Task: estimate the PBEsol ΔSCF on r2SCAN+rVV10 geometries result for a surface Co atom (bonded to 9 Co, and to Ti of the adsorbate; 0.1 Å below the adsorbate-free surface's top heavy atom) beside the adsorbed product of the step TiCl4 → TiCl3* + Cl* on bare Co(0001) slab (surface coverage 1.19 nm⁻²) (remark: its lab check passed, but had no case like this; its calibration, in a metal, may not carry over; the product may have lower forms; about the mean of a spin-split line).
Answer: core-level Co 2p3/2 binding energy (from the Fermi level, calibrated to one measured line) 778.54 eV